Simulation summary

Compound, Symmetry, Method, Result
La2CoCuN, P4/mmm, r²SCAN, unscreened plasma energy of free electrons 3.34 eV; lowest plasmon 10.47 eV; sunlight absorbed by an opaque piece 46 %; daylight through a 10 nm film 31 %; mean interband ε2 from 800 to 2500 nm 26
BaLa2MgRu, P4/mmm, r²SCAN, unscreened plasma energy of free electrons 3.15 eV; least unscreened plasma energy over polarisations 2.80 eV; lowest plasmon 8.64 eV; plasmonic quality −ε1/ε2 at 633 nm 0.28; sunlight absorbed by an opaque piece 42 %; daylight through a 10 nm film 31 %
Y4GeN3, P63/mmc, r²SCAN, unscreened plasma energy of free electrons 3.20 eV; least unscreened plasma energy over polarisations 1.31 eV; lowest plasmon 13.20 eV; plasmonic quality −ε1/ε2 at 633 nm 0.26; sunlight absorbed by an opaque piece 53 %; daylight through a 10 nm film 58 %
SrCo4Al8, I4/mmm, r²SCAN, unscreened plasma energy of free electrons 3.64 eV; least unscreened plasma energy over polarisations 3.42 eV; lowest plasmon 16.35 eV; sunlight absorbed by an opaque piece 43 %; daylight through a 10 nm film 28 %; width of hyperbolic range 0.00 eV
Sr2Ir12Si7, P-6, r²SCAN, unscreened plasma energy of free electrons 1.74 eV; least unscreened plasma energy over polarisations 1.30 eV; lowest plasmon 21.32 eV; sunlight absorbed by an opaque piece 45 %; daylight through a 10 nm film 22 %; width of hyperbolic range 0.00 eV
Ti4GaAsN2, P-6m2, r²SCAN, unscreened plasma energy of free electrons 2.79 eV; least unscreened plasma energy over polarisations 2.49 eV; lowest plasmon 16.22 eV; sunlight absorbed by an opaque piece 43 %; daylight through a 10 nm film 20 %; width of hyperbolic range 0.00 eV
Pd3B, Pnma, r²SCAN, unscreened plasma energy of free electrons 4.53 eV; least unscreened plasma energy over polarisations 3.67 eV; plasmonic quality −ε1/ε2 at 633 nm 0.41; sunlight absorbed by an opaque piece 36 %; daylight through a 10 nm film 26 %; width of hyperbolic range 0.00 eV
Pt3Se2, R32, r²SCAN, unscreened plasma energy of free electrons 3.48 eV; least unscreened plasma energy over polarisations 3.30 eV; lowest plasmon 16.04 eV; plasmonic quality −ε1/ε2 at 633 nm 0.25; sunlight absorbed by an opaque piece 41 %; daylight through a 10 nm film 25 %
Ho2Mo3Si4, P21/c, r²SCAN, unscreened plasma energy of free electrons 1.59 eV; least unscreened plasma energy over polarisations 1.47 eV; lowest plasmon 19.00 eV; sunlight absorbed by an opaque piece 48 %; daylight through a 10 nm film 24 %; width of hyperbolic range 0.00 eV
Ba4AuBi2As2, C2/m, r²SCAN+rVV10, unscreened plasma energy of free electrons 1.73 eV; least unscreened plasma energy over polarisations 0.25 eV; lowest plasmon 0.74 eV; interband onset 0.73 eV; width of clear window above plasmon 0.00 eV; sunlight absorbed by an opaque piece 61 %
LaPd2Sn2, P21/m, r²SCAN, unscreened plasma energy of free electrons 4.58 eV; least unscreened plasma energy over polarisations 3.62 eV; lowest plasmon 12.27 eV; plasmonic quality −ε1/ε2 at 633 nm 0.44; sunlight absorbed by an opaque piece 41 %; daylight through a 10 nm film 41 %
Sr2LaPd4Sn3, P-4m2, r²SCAN, unscreened plasma energy of free electrons 3.08 eV; least unscreened plasma energy over polarisations 1.73 eV; lowest plasmon 11.90 eV; plasmonic quality −ε1/ε2 at 633 nm 0.33; sunlight absorbed by an opaque piece 45 %; daylight through a 10 nm film 40 %
Ba3In8Al3, C2/m, r²SCAN, unscreened plasma energy of free electrons 3.81 eV; least unscreened plasma energy over polarisations 3.06 eV; lowest plasmon 10.93 eV; plasmonic quality −ε1/ε2 at 633 nm 0.33; sunlight absorbed by an opaque piece 34 %; daylight through a 10 nm film 19 %
Y6Ag2Zn, Immm, r²SCAN, unscreened plasma energy of free electrons 1.82 eV; least unscreened plasma energy over polarisations 1.62 eV; lowest plasmon 11.80 eV; plasmonic quality −ε1/ε2 at 633 nm 0.27; sunlight absorbed by an opaque piece 41 %; daylight through a 10 nm film 29 %
TiPt8Cu2, C2/m, r²SCAN, unscreened plasma energy of free electrons 2.96 eV; least unscreened plasma energy over polarisations 2.77 eV; plasmonic quality −ε1/ε2 at 633 nm 0.32; sunlight absorbed by an opaque piece 31 %; daylight through a 10 nm film 13 %; width of hyperbolic range 0.00 eV
Hf3MoC4, R-3m, r²SCAN, unscreened plasma energy of free electrons 2.80 eV; lowest plasmon 22.09 eV; sunlight absorbed by an opaque piece 47 %; daylight through a 10 nm film 34 %; width of hyperbolic range 0.00 eV; mean interband ε2 from 800 to 2500 nm 36
BaNiIn6, P4/mmm, r²SCAN, unscreened plasma energy of free electrons 4.81 eV; least unscreened plasma energy over polarisations 3.56 eV; lowest plasmon 11.27 eV; sunlight absorbed by an opaque piece 37 %; daylight through a 10 nm film 16 %; width of hyperbolic range 0.00 eV
TaV5Mo6, Immm, r²SCAN, unscreened plasma energy of free electrons 7.30 eV; least unscreened plasma energy over polarisations 6.88 eV; lowest plasmon 11.20 eV; plasmonic quality −ε1/ε2 at 633 nm 0.03; sunlight absorbed by an opaque piece 33 %; daylight through a 10 nm film 15 %
ScFe2P2, I4/mmm, r²SCAN, unscreened plasma energy of free electrons 3.88 eV; least unscreened plasma energy over polarisations 3.34 eV; lowest plasmon 20.59 eV; sunlight absorbed by an opaque piece 49 %; daylight through a 10 nm film 31 %; width of hyperbolic range 0.00 eV
Ta3NbFe2, P4/mmm, r²SCAN, unscreened plasma energy of free electrons 4.44 eV; least unscreened plasma energy over polarisations 2.09 eV; lowest plasmon 21.07 eV; plasmonic quality −ε1/ε2 at 633 nm 0.19; sunlight absorbed by an opaque piece 36 %; daylight through a 10 nm film 21 %
Mg3Ag2Ga3, Cmcm, r²SCAN, unscreened plasma energy of free electrons 5.50 eV; least unscreened plasma energy over polarisations 5.12 eV; lowest plasmon 12.21 eV; plasmonic quality −ε1/ε2 at 633 nm 0.51; sunlight absorbed by an opaque piece 26 %; daylight through a 10 nm film 18 %
Re2C, P63/mmc, r²SCAN, unscreened plasma energy of free electrons 6.20 eV; least unscreened plasma energy over polarisations 5.10 eV; lowest plasmon 11.46 eV; interband onset 0.37 eV; sunlight absorbed by an opaque piece 48 %; daylight through a 10 nm film 23 %
VCrRh, P4/nmm, r²SCAN, unscreened plasma energy of free electrons 3.66 eV; least unscreened plasma energy over polarisations 1.46 eV; lowest plasmon 11.43 eV; sunlight absorbed by an opaque piece 38 %; daylight through a 10 nm film 12 %; width of hyperbolic range 0.00 eV
ScTi2NiIr2Al3, Amm2, r²SCAN, unscreened plasma energy of free electrons 2.33 eV; least unscreened plasma energy over polarisations 1.71 eV; lowest plasmon 16.24 eV; sunlight absorbed by an opaque piece 43 %; daylight through a 10 nm film 20 %; width of hyperbolic range 0.00 eV
Ba3Ga2Si3, Cmcm, r²SCAN, unscreened plasma energy of free electrons 1.93 eV; least unscreened plasma energy over polarisations 1.09 eV; lowest plasmon 11.18 eV; sunlight absorbed by an opaque piece 53 %; daylight through a 10 nm film 24 %; width of hyperbolic range 0.00 eV
Sc3PtAl3Ge2, P-62m, r²SCAN, unscreened plasma energy of free electrons 3.14 eV; least unscreened plasma energy over polarisations 2.68 eV; lowest plasmon 16.25 eV; sunlight absorbed by an opaque piece 50 %; daylight through a 10 nm film 20 %; width of hyperbolic range 0.00 eV
La2RuPN, P4/nmm, r²SCAN, unscreened plasma energy of free electrons 2.51 eV; lowest plasmon 12.93 eV; sunlight absorbed by an opaque piece 56 %; daylight through a 10 nm film 35 %; width of hyperbolic range 0.00 eV; mean interband ε2 from 800 to 2500 nm 22
HfZr3Si2, Fmm2, r²SCAN, unscreened plasma energy of free electrons 3.52 eV; least unscreened plasma energy over polarisations 2.74 eV; lowest plasmon 17.98 eV; sunlight absorbed by an opaque piece 45 %; daylight through a 10 nm film 25 %; width of hyperbolic range 0.00 eV
La2Au4Al3Ge, P-4m2, r²SCAN, unscreened plasma energy of free electrons 4.79 eV; least unscreened plasma energy over polarisations 3.24 eV; lowest plasmon 12.20 eV; plasmonic quality −ε1/ε2 at 633 nm 0.09; sunlight absorbed by an opaque piece 39 %; daylight through a 10 nm film 26 %
Sc6Ni2Al, Immm, r²SCAN, unscreened plasma energy of free electrons 1.52 eV; least unscreened plasma energy over polarisations 1.26 eV; lowest plasmon 13.48 eV; plasmonic quality −ε1/ε2 at 633 nm 0.17; sunlight absorbed by an opaque piece 42 %; daylight through a 10 nm film 28 %
Pt9ZnGa2, P4/mmm, r²SCAN, unscreened plasma energy of free electrons 4.86 eV; least unscreened plasma energy over polarisations 4.46 eV; lowest plasmon 21.24 eV; sunlight absorbed by an opaque piece 39 %; daylight through a 10 nm film 10 %; width of hyperbolic range 0.00 eV
La3Zn, P4/mmm, r²SCAN, unscreened plasma energy of free electrons 3.44 eV; least unscreened plasma energy over polarisations 1.71 eV; lowest plasmon 10.87 eV; plasmonic quality −ε1/ε2 at 633 nm 0.28; sunlight absorbed by an opaque piece 35 %; daylight through a 10 nm film 20 %